CoSi (space group P2<sub>1</sub>3), C atoms dispersed at random in the lattice interstices, 12.0 for every 100 sites of the host lattice, starting from ferromagnetic order by PBEsol (remark: the interstitials may not be on their most stable site; the lattice partly rebuilt itself on relaxing; a cell changed shape, which a film might not allow; not fully relaxed) -> smallest nearest-neighbour separation between carbon atoms 2.42 Å, shortest C–Co distance 1.79 Å, shortest C–Si distance 1.79 Å, smallest nearest-neighbour separation between cobalt atoms 2.39 Å, shortest Co–Si distance 2.15 Å, smallest nearest-neighbour separation between silicon atoms 2.39 Å